First-principles data

DFT (PBEsol) predicts that Ga4AlAs2Sb3 (Imm2) has a θ_D from the mean sound velocity of 285.5 K. DFT (PBEsol) gives potassium hexafluoroaurate(V) (R-3, No. 148) a θ_D from the mean sound velocity of 163.8 K. DFT (PBEsol) gives Fe2Ca2Ge2C (C2/m, No. 12) a θ_D from the mean sound velocity of 437.6 K. N12 predicts that W2PbBaO8 (I-4m2, No. 119) has a θ_D from the mean sound velocity of 146.6 K. DFT (PBEsol) predicts that HgMgS2 (Pmn2_1, No. 31) has a θ_D from the mean sound velocity of 213.2 K. PET-OMat-S (machine-learned potential) gives YAcNa2Te4 (P2/m, No. 10) a θ_D from the mean sound velocity of 171.1 K. DFT (PBEsol) predicts that GaTiZr2 (P4/mmm, No. 123) has a θ_D from the mean sound velocity of 370.6 K. DFT (PBEsol) predicts that B2NP (P-4m2, No. 115) has a θ_D from the mean sound velocity of 1303 K. DFT (PBEsol) gives Y2S2Se (Immm) a θ_D from the mean sound velocity of 284.4 K. DFT (PBEsol) predicts that GaIn5P4Sb2 (C222, No. 21) has a θ_D from the mean sound velocity of 254.4 K. r2SCAN meta-GGA predicts that PtHfSi (P-62m, No. 189) has a θ_D from the mean sound velocity of 329.0 K. DFT (PBEsol) gives Sc2SbTe (R3m, No. 160) a θ_D from the mean sound velocity of 292.1 K.